## HfTi2GeO8 [Immm], (010) surface, 9.7 Å film
PBEsol+U results
remark: doubtful: it includes the strain energy of another functional's geometry
specific surface energy: 1.20 J/m²

## Pb₃SSe₂ [No. 11], (010) surface plane, thickness t = 8.5 Å
r²SCAN results
computed minimum vertical band gap: 1.552 eV

## InSb2Se [R3m], sheet, 1 layer
SevenNet-l3i5 (machine-learned potential) results
remark: doubtful: it includes the strain energy of another functional's geometry
enthalpy of formation: -0.18 eV atom⁻¹

## H2MoO3Cl2 [Pmn21]
DD-RSH-CAM results
computed largest Eg near the Fermi energy: 4.508 eV
computed highest occupied to lowest unoccupied eigenvalue gap: 4.508 eV

## Ta5Ni8 [R-3m], (10-11) surface, 12.2 Å film
GGA-PBEsol results
electronic density of states near the Fermi level (within about 0.2 eV): 0.927 states/eV per atom

## AgSrTeF [No. 129], (100) surface plane, thickness t = 6.4 Å
r²SCAN results
specific surface energy: 0.60 J/m²

## NbTi₂CN₂ [No. 139], (001) surface plane, thickness t = 12.8 Å
HSE results
remark: doubtful: it includes the strain energy of another functional's geometry
specific surface energy: 1.38 J/m²

## AgAuCl4, neutral Cl vacancy (2-fold site) in a sheet, 36-atom cell
r²SCAN results
remark: doubtful
conduction band minimum below the vacuum level: 6.23 eV

## NiPS [No. 29], (100) surface plane, thickness t = 10.9 Å
HSE12s results
electronic density of states near the Fermi level (within about 0.2 eV): 0.167 states/eV per atom

## Sc-Zr-Ag compound Sc₂Zr₂Ag [No. 139], neutral scandium antisite on the zirconium site, 25 atoms/cell
GGA-PBEsol results
electronic density of states near the Fermi level (within about 0.4 eV): 1.198 states/eV per atom

## Ir-Rh-Al compound IrRhAl₂ [No. 225]
GGA-PBEsol results
V/N: 13.3 A^3/atom

## thallium zirconium selenide Tl₄ZrSe₄ [No. 12]
HSE results
computed E_gap: 1.43 eV

## Zn₅MgS₄Se₂ [No. 156]
GGA-PBEsol results
computed largest Eg near the Fermi energy: 1.561 eV
computed highest occupied to lowest unoccupied eigenvalue gap: 1.561 eV

## cesium copper manganese chloride Cs₂CuMnCl₆ [No. 139]
r²SCAN results
largest atomic spin magnetic moment: 4.223 Bohr magnetons

## D019 Ir₃W, cobalt substituting for iridium, 1 out of 18
r²SCAN results
length of lattice vector a: 5.488 Å
unit-cell edge length c: 4.384 Å
mean distance between the dopant and its 12 nearest neighbours: 2.699 Å
volume change per atom: -1.007 %

## ordered Sr₀.₅Ca₀.₅S [No. 141]
GGA-PBEsol results
mh* (harmonic average over directions): 0.484 mₑ
Hill-averaged shear modulus GH: 37.42 GPa
modulus of elasticity (Hill average): 92.10 GPa
stiffness matrix element C11: 128.8 GPa
stiffness matrix element C12: 19.88 GPa
stiffness matrix element C13: 20.87 GPa

## Ti10PdSb5 [C2]
GGA-PBEsol results
electronic density of states near the Fermi level (within about 0.4 eV): 0.975 states/eV per atom

## Ge₂HfTiO₆ [No. 160], (112̄0) surface plane, thickness t = 5.6 Å
GGA-PBEsol results
VBM depth below vacuum: 5.97 eV

## palladium cobalt nickel germanide PdCo₂NiGe₂ [No. 156], (112̄0) surface plane, thickness t = 6.0 Å
optB86b-vdW results
workfunction: 4.91 eV

## CsRb2YI6 [R3], Se substituting for I (site 1 of 2), 1 in 18
PET-OMat-S (machine-learned potential) results
substitution energy E_sub: 1.72 eV

## lithium zinc silicide Li₂ZnSi [No. 216], magnesium substituting for lithium (next to 4 Li and 4 Si), 1 out of 16
r²SCAN results
computed highest occupied to lowest unoccupied eigenvalue gap: 0.000 eV

## VNbO4 [Cmm2], (100) surface, 13.1 Å film
r²SCAN results
workfunction: 4.72 eV

## CaSn4Se6 [Cmm2], (010) surface, 8.8 Å film
PBEsol+D3 results
workfunction: 5.04 eV

## ScHfP2 [I41/amd]
PET-OMat-S (machine-learned potential) results
enthalpy of formation: -1.41 eV atom⁻¹

## scandium iridium rhodium boride Sc₂Ir₃Rh₃B₄ [No. 10], palladium substituting for rhodium (site 1 of 3), 1 out of 6
SOGGA11 results
substitution energy E_sub: 0.46 eV

## tricalcium divanadate [No. 12]
HSE results
effective mass of electrons: 1.82 mₑ

## YIr3 [C2/m]
GGA-PBEsol results
electronic density of states near the Fermi level (within about 0.4 eV): 0.894 states/eV per atom

## inverse trirutile WCr₂O₆ [No. 136], (100) surface plane, thickness t = 6.8 Å
HSE results
remark: not the ground state
VBM depth below vacuum: 7.16 eV

## copper titanium telluride Cu₂TiTe₃ [No. 11], nanosheet, N = 2 layers
rVV10 results
cleavage energy: 0.43 J/m²

## Hf-Ir-Pd compound Hf₄IrPd [No. 124]
GGA-PBEsol results
electronic density of states near the Fermi level (within about 0.4 eV): 1.112 states/eV per atom

## ordered Si₀.₅Sn₀.₅ [No. 164], phosphorus substituting for silicon (next to 4 Sn), 6.25% P doping
vdW-DF2 results
computed highest occupied to lowest unoccupied eigenvalue gap: 0.000 eV

## Sc-Rh-Sn compound Sc₅Rh₄Sn [No. 123]
HSE results
electronic density of states near the Fermi level (within about 0.2 eV): 0.225 states/eV per atom